rev-vdW-DF2 gives AlF(ads) on Ni$_2$Al$_3$(10$\bar{1}$1) with Al termination a zero-point energy change on adsorption (ΔZPE) of 0.05 eV, a net charge of the adsorbed species by Bader analysis of -0.16 e, a ΔΦ$_{ads}$ at an area of 1.21 nm² per adsorbate of 0.84 eV and a highest harmonic wavenumber of the adsorbate of 775 cm⁻¹.
r²SCAN gives germanium (space group Fd-3m) substitutionally doped with magnesium to 6.8×10²⁰ atoms/cm³ (1.56 atomic percent) (periodic dopants in charge state q = 0, undoped lattice parameters from r2SCAN, w/o SOC, CB edge taken as E$_c$(L)) (remark: not checked against measurements) a rigid-band E$_V$ − E$_F$ of the undoped host at the same hole density of 0.495 eV and a DOS at the Fermi level in the rigid-band approximation (undoped host, same hole density) of 4.8e+21 per eV per cm³.
HISS gives $\mathrm{C_{Al}}$ in sapphire (aluminum(III) oxide) (total spin moment of 1 μB in the 0 charge state and 0 μB in the -1 charge state) (remark: it has rearranged away from the named sites; such values missed their lab check) a reorganisation energy λ for q = 0, starting at the q = -1 equilibrium geometry of 2.96 eV, a Huang-Rhys parameter for charge state 0, from the relaxed geometry of charge state -1 of 52, an energy of the effective phonon mode at charge 0, 1D configuration coordinate for the 0/-1 transition of 53 meV, a reorganisation energy λ for q = -1, starting at the q = 0 equilibrium geometry of 2.79 eV, a Huang-Rhys parameter for charge state -1, from the relaxed geometry of charge state 0 of 37 and an energy of the effective phonon mode at charge -1, 1D configuration coordinate for the 0/-1 transition of 71 meV.
PW6B95-D3(BJ)//ωB97X-D3(BJ) predicts that the gas-phase ligand metathesis Ti(N(CH$_3$)$_2$)4 + SiH$_2$Cl$_2$ → TiH(N(CH$_3$)$_2$)3 + SiHCl$_2$N(CH$_3$)$_2$ (remark: not checked against measurements) has an enthalpy of the singlet transition state for step 1 of 2 relative to the separated reactants at 298 K of -14.3 kJ mol⁻¹.
PW6B95-D3(BJ)//ωB97X-D3(BJ) predicts that the reactant-side complex (gas-phase ligand exchange, HfH$_2$F$_2$ + AlH$_3$ → HfH$_3$F + AlH$_2$F) (singlet spin state) (remark: not checked against measurements) has a H(298 K) − ΣH(free reactants, 298 K) of -163.2 kJ mol⁻¹.
RPBE//r2SCAN+rVV10 predicts that the etch step (*O)2SiF2 + HCl(g) + NH3(g) → (*O)SiClF2 + *OH + NH3(g) (HCl breaking the Si-O back bond, with NH3 as the proton's relay) on α-quartz SiO$_2$(0001) surface with 9.7 geminal OH groups per nm² (1.44 nm² supercell) (remark: not checked against measurements) has a ΔE (separated reactants → separated products) of 1.16 eV, a reaction energy from separated reactants to separated products at the most favorable site found of 0.72 eV and a relative energy of the adsorbed product state (separated reactants = 0) of 1.13 eV.
PBE0-D3(BJ) on r2SCAN+rVV10 geometries gives the reaction Si-Si + CH3OH → Si-OCH3 + H-Si of one molecule with one Si-Si bond in hydrogenated a-Si containing 10 atomic percent hydrogen (represented by H$_{12}$Si$_{108}$) (at one 2.43 Å bond picked for a low product, with the attacked Si bonded to 4 Si, and the leaving Si to 4 Si at angles of 62°, 91° and 119° to the bond) (remark: the same calculation in r2SCAN+rVV10 missed its lab check on reaction energies; a learned potential made the glass; some cells of the glass have a lower form) an E(product) − E(empty glass) − E(free molecule) of -1.49 eV.
r²SCAN predicts that a Ga atom (neighbours O at 1.84, 1.86 and 1.87 Å; H at 1.60 Å; nearest metal Zn at 3.06 Å; 1.6 Å from the defect) at an O vacancy holding one H (charge 0; as H on metal; the missing O was bonded to 2 Ga and 1 Zn; nearest metals Ga at 1.8 Å, Ga at 2.0 Å, Zn at 2.4 Å, Ga at 3.6 Å and Ga at 3.6 Å) in a-GaZnO (Ga:Zn = 2:1) (remark: not checked against measurements; a learned potential made the glass; it may ionize in a larger cell; this method's Ga and In couplings were 30 to 70% too small in two measured radicals; the isotropic part lacks core polarization; this form is never the stable one in HSE06) has an isotropic component of the ⁶⁹Ga hyperfine coupling tensor of 700 MHz, a principal value of A(⁶⁹Ga) with the smallest magnitude of 679 MHz, an intermediate-magnitude ⁶⁹Ga A-tensor principal component of 679 MHz and a principal ⁶⁹Ga HFCC (largest in magnitude) of 741 MHz.
HSE06 ΔSCF gives an O atom (bonded to 3 Al at 1.81 to 1.88 Å; 4.8 Å into the amorphous Al2O3 from the interface) in a stack of a-Al$_2$O$_3$ on a-InGaZnO$_4$ (remark: atoms' shifts narrowly missed their lab check; one small model of the interface) a ΔBE(O 1s) vs. the amorphous Al$_2$O$_3$ interior mean of -0.48 eV.
rev-vdW-DF2 predicts that Si on S's site in free-standing monolayer GaS (remark: not checked against measurements) has a formation energy when neutral (from diamond-structure Si and α-S) of 3.15 eV.
r2SCAN on HSE06 geometries predicts that $\mathrm{Ta_{Si}}$ in 4H-carborundum (4H polytype, charge -1, spin 1, on the quasi-cubic site of Si, about C3v symmetry, nucleus: Ta with 5 C at 2.07 to 2.77 Å, part of the defect and with the most spin) (remark: transition-metal guests' couplings missed their lab check; the orbital term is left out, and may be large; the isotropic part lacks core polarization; in a test radical the isotropic part was over 25% off the all-electron value) has a ¹⁸¹Ta anisotropic hyperfine parameter b (A∥ = a + 2b) of 11.1 MHz.
binary-encounter-Bethe (BEB) theory on G0W0 levels//ωB97X-D3(BJ) gives gaseous RhF(NH2) (name: amidofluororhodium) (remark: not checked against measurements; a ground state's spin is unsure) a total electron ionization (EI) cross-section maximum of 10.2 Å² and an incident electron energy at maximum ionization cross section of 86 eV.
r2SCAN-D4//ωB97X-D3(BJ) gives the reactant complex of the gas-phase protolysis Ir(acac)(cod) + CH3CH(CH3)OH → Ir(CH3CH(CH3)O)(cod) + Hacac (singlet; Hacac: acetylacetone (enol), acac: acetylacetonate, cod: 1,5-cyclooctadiene) (remark: not checked against measurements) a H(298 K) − ΣH(free reactants, 298 K) of -32.4 kJ mol⁻¹.
LAK on r2SCAN geometries predicts that an O atom (of a hydroxyl; neighbours Zn at 1.99 Å (which has 4 O), Zn at 1.99 Å (4 O), Zn at 2.03 Å (4 O); H at 0.966 Å; 0.97 Å from the defect) at an O vacancy holding two H (charge +2; as one H on metal and a hydroxyl; the missing O was bonded to 2 Ga and 1 Zn; nearest metals Ga at 1.7 Å, Zn at 2.0 Å, Ga at 2.9 Å, Zn at 3.0 Å and Ga at 3.3 Å) in a-GaZnO (Ga:Zn = 1:5) (remark: such values missed their lab check; a learned potential made the glass) has a C_Q(¹⁷O) of -6.58 MHz and an electric field gradient asymmetry parameter of 0.08.
RPBE//rev-vdW-DF2 gives the reaction BH2OC(CF3)(CHC(CF3)(O))* → BHOC(CF3)(CHC(CF3)(O))* + H* on Ir(211) (remark: the barrier may be far too high, as the path may not begin at the reactant's lowest pose) an energy of the activated complex relative to the reactant in the gas phase of -0.28 eV.
a mean-field microkinetic model on RPBE//rev-vdW-DF2 (worse than guessing on published processes) predicts that thermal ALD of ScSi on Sc/Si-terminated ScSi(010) (axes c < a < b) from Sc(acac)3, then SiH2Cl2 (doses: 10 Pa for 2 s then 100 Pa for 10 s, with 5 s purges, acac: acetylacetonate) (remark: this model missed its lab check; the model has no silicide that is richer in Si; the precursor already loosens a ligand as it lands; the model has no sink for the precursor's carbon, so any that stays limits growth; no growth of ScSi, with solid SiC favoured; that may be false, as this functional puts deposition too far uphill) has a net Sc growth per cycle at 100 °C of 0.00 atoms/nm², a net Sc growth per cycle at 200 °C of 0.00 atoms/nm² and a net Sc growth per cycle at 400 °C of 0.00 atoms/nm².
HSE06 on r2SCAN geometries gives an O atom (bonded to 4 In; 3.28 Å from the defect) at an O vacancy (charge +2; the missing O was bonded to 4 In; nearest metals In at 2.1 Å, In at 2.3 Å, In at 2.5 Å, In at 2.6 Å and In at 3.3 Å) in a-InZnO (In:Zn = 2:1) (remark: such values missed their lab check; a learned potential made the glass) a C_Q(¹⁷O) of 2.32 MHz.
DD-PBE0 on HSE06 geometries gives $\mathrm{W_{C}}$ in cubic diamond (carbon) (charge -1, spin 1/2, about D2d symmetry, nucleus: C with 4 C at 1.52 to 1.54 Å, 5.06 Å from the atom with the most spin, mean of 4 alike) a ¹³C Fermi contact term a of 3.58 MHz, a dipolar part of the ¹³C hyperfine interaction, (A∥ − A$_{iso}$)/2 of 0.15 MHz and a Voronoi spin population of the atom of 0.002 electrons.
rev-vdW-DF2 gives an ordered monolayer of the thiol C12H26S (R-SH → RS* + ½ H2, R = dodecyl) on tetragonal W$_2$N of β-Mo$_2$N type, bare (001) surface (5.46 × 10¹⁴ molecules/cm², 1 per cell) (remark: not checked against measurements) a work function Φ of the uncoated substrate of 4.23 eV.
G0W0@ωB97X-D3(BJ)//ωB97X-D3(BJ) predicts that gaseous AsMe2(tBu) (name: (tert-butyl)dimethylarsine) has an IE of occupied level 1, numbered from the top with degenerate levels merged of 8.4 eV, an IE of occupied level 2, numbered from the top with degenerate levels merged of 10.1 eV, an IE of occupied level 3, numbered from the top with degenerate levels merged of 10.9 eV, an IE of occupied level 4, numbered from the top with degenerate levels merged of 11.9 eV, an IE of occupied level 5, numbered from the top with degenerate levels merged of 13.1 eV and an IE of occupied level 6, numbered from the top with degenerate levels merged of 13.5 eV.
r2SCAN-D4/SMD//B3LYP-D4 with no outer waters predicts that the aqueous conversion of [Pd(C3H2O4)2]²⁻ (square planar, singlet, ligand bound by 4 carboxyl O) to [Pd(C3H2O4)2(H2O)]²⁻ (square planar, singlet, ligand bound by 3 carboxyl O) (balanced by liquid water; ligand, in any protonation state: malonate) (remark: not checked against measurements) has a ΔG° at 25 °C of 31.3 kJ mol⁻¹.
PBEsol ΔSCF on r2SCAN+rVV10 geometries gives an O atom (bonded to C; O-C 1.16 Å; one of 3 alike) of intact adsorbed Ni(CO)4 on bare Cu(111) (coverage 1.14 per nm²) (remark: not checked against measurements) an O 1s binding energy shift relative to O bonded to C in gas-phase Ni(CO)$_4$ (work function of the adsorbate-free surface added) of -3.49 eV.
DD-PBE0 on HSE06 geometries predicts that a nearest-neighbor $\mathrm{P_{Si}}$–$\mathrm{Y_{Hf}}$ pair in tetragonal HfSiO$_4$ (hafnium(IV) silicate) (I4$_1$/amd, tetragonal) (charge -1, spin 1/2, about C1 symmetry, nucleus: P with 4 O at 1.58 to 1.68 Å, part of the defect and with the most spin) (remark: this charge is never the stable one) has a Voronoi spin population of the atom of 0.486 electrons.
a mean-field microkinetic model on RPBE//rev-vdW-DF2 (worse than guessing on published processes) gives thermally activated (plasma-free) ALD of RhAl on RhAl(110) exposing both Al and Rh, exposures in the order RhH(PF$_3$)$_4$, Al(CH$_3$)$_2$Cl, H$_2$ (doses: 10 Pa for 2 s then 100 Pa for 10 s then 100 Pa for 10 s, with 5 s purges) (remark: this model missed its lab check; growth from the precursor alone may be false; no growth of RhAl, with solid C favoured; that may be false, as this functional puts deposition too far uphill) a net Al growth per cycle at 300 °C of 0.00 atoms/nm² and a net Rh growth per cycle at 300 °C of 0.00 atoms/nm².
r2SCAN on r2SCAN+rVV10 geometries gives a surface Ti atom (bonded to 5 N, and to C of the adsorbate; 0.1 Å below the adsorbate-free surface's top heavy atom) beside intact adsorbed CH2 on bare, unpassivated (100) TiN (coverage = 0.86/nm2) a Bader atomic charge q(Ti) in the electronic ground state of 1.84 e and a Bader charge of Ti with the core hole (hole charge included) of 1.47 e.
r2SCAN+rVV10 gives an orthorhombic (Pca2_1) Hf$_{0.5}$Zr$_{0.5}$O$_2$(001) ferroelectric capacitor with Ti-terminated TiN(111) electrodes at zero bias (8 cation planes thick, ordered alloy, rock-salt TiN strained to fit the film, abrupt single-domain model, polarization counted from cubic fluorite, with 1/2 O added and 1/2 H added for each outermost cation at its top interface, polarized away from the top interface, at the interface that the polarization points away from) (remark: not checked against measurements; the film became distorted at an interface) a distance between the film's outermost cation plane and the first electrode plane of 2.89 angstrom, a rumpling of the electrode's first atomic plane of 0.24 angstrom, a net charge of the nearer electrode half by Bader partitioning, normalised to interface area of 10.15 e/nm², a ⟨q$_{Bader}$⟩ of the film's outermost H atoms of -0.60 e, a ⟨q$_{Bader}$⟩ of the film's outermost O atoms of -1.37 e and a maximum vertical offset Δz of the film's H from its outermost cations (positive toward the electrode) of 1.57 angstrom.
PBEsol on r2SCAN geometries gives germanium interstitial in amorphous SiBCN with 8% hydrogen (charge state q = +4, electron chemical potential at midgap, average over the cells' most stable sites) (remark: not checked against measurements; the glass is a bond-switching model; the guest binds to a flaw of the glass in some cells; charge or spin leaves the guest in some cells; the glass settled further in some cells; this method may prefer other sites) a solution energy relative to bulk Ge of 4.64 eV and a solution energy relative to an isolated Ge atom of 0.49 eV.
r²SCAN predicts that a substrate-free layer, 0.73 nm thick, parallel to the (100) plane of cubic AlPt (P2$_1$3, cubic) (film of 6 atomic layers, two mixed Al/Pt surfaces cut 0.92 Å above the underlying Al/Pt layer, top surface covered with an ordered oxygen adlayer of 4.2 atoms nm⁻²) has an electronic density of states D(E$_F$) per atom of the conducting material of 0.349 states/(eV atom).
r2SCAN with HSE06 band edges predicts that $\mathrm{Ag_{Si}}$ in tetragonal ZrSiO$_4$ (zirconium(IV) silicate) (I4$_1$/amd, tetragonal) (remark: less sure for a partly filled d or f shell; the host's gap may be too narrow) has a (+2/0) transition level above the valence band of 1.24 eV, a (+2/0) transition level below the conduction band of 5.21 eV, an acceptor ionization energy (0/-1) of 1.77 eV, a (0/-1) acceptor level below the conduction band of 4.68 eV, a (-1/-2) double acceptor level above the valence band of 3.07 eV and a (-1/-2) double acceptor level below the conduction band of 3.37 eV.
PBEsol (partly with r2SCAN force constants) + T-matrix and Boltzmann transport gives $\mathrm{Cr_{Mg}}$ in rock-salt magnesium monoxide (1×10^20 uncharged defects per cm³, each with 4 unpaired electrons) (remark: the same calculation in r2SCAN missed its lab check; leaves out scattering by the defect's spin or reorientation; sensitive to a small gap between the defect's levels) a mean inverse phonon lifetime at 2 THz from defect-induced force-constant changes alone of 0.80 ns⁻¹, a mean inverse phonon lifetime at 3 THz from defect-induced force-constant changes alone of 3.9 ns⁻¹, a mean inverse phonon lifetime at 4 THz from defect-induced force-constant changes alone of 11 ns⁻¹, a mean inverse phonon lifetime at 6 THz from defect-induced force-constant changes alone of 42 ns⁻¹, a mean inverse phonon lifetime at 8 THz from defect-induced force-constant changes alone of 47 ns⁻¹ and a mean inverse phonon lifetime at 12 THz from defect-induced force-constant changes alone of 73 ns⁻¹.
r2SCAN+rVV10 gives the band of the Mo-Cl stretch of Cl bonded to Mo and Ru (one mode per cell) at the reacting site before the step MoCl3* → MoCl2* + Cl* (earlier: MoCl5 dissociates at its bond to Cl, then the fragment gives Cl to the face) on bare ruthenium (0001) substrate (1.0 nm² supercell) (remark: such values missed their lab check in r2SCAN+rVV10; other bonds also changed, which the equation doesn't show) an ω$_{harm}$ of 327 cm⁻¹.
r²SCAN gives an O atom (bonded to 3 In and 1 Ga; 2.79 Å from the defect) at an O vacancy with one H 2.8 Å away (charge -1; as H on metal; the missing O was bonded to 2 In and 2 Ga; the metals nearest to the vacant site are In at 1.8 Å, Ga at 1.9 Å, In at 2.2 Å, Ga at 2.5 Å and Ga at 3.6 Å) in a-InGaO (In:Ga = 2:1) (remark: not checked against measurements; a learned potential made the glass; metals trap two of the electrons, and in HSE06 such forms are almost never as stable as charge +1; includes a lasting rearrangement of the glass; without the cell's charged background, about 0.2 eV higher per unit of positive charge; with the core hole its sign may differ) an O 1s XPS binding energy shift (initial-state approximation) referenced to the mean of all O sites in the defect-free film of 0.18 eV and an initial-state ΔBE(O 1s) vs. the same atom without the defect of 0.11 eV.